{"formula": "Ga3AlAsSb3", "sg": "Pmm2", "case": "+1.2% biaxial strain in the (100) plane", "xc": "PBEsol", "energy relative to the unstrained cell [meV/atom]": 2.790, "mean in-plane stress, positive in tension [GPa]": 1.254}
{"formula": "zirconium dialuminide", "sg": "#191", "case": "[1-100] axis strained uniaxially by -3%", "xc": "PBEsol", "remark": "doubtful", "energy relative to the unstrained cell [meV/atom]": 9.509}